Calculated properties

Calculations on CrIrSb<sub>4</sub>C<sub>6</sub>O<sub>6</sub>F<sub>26</sub> (P1) with r²SCAN+rVV10 yield a calculated energy band gap of 2.32 eV.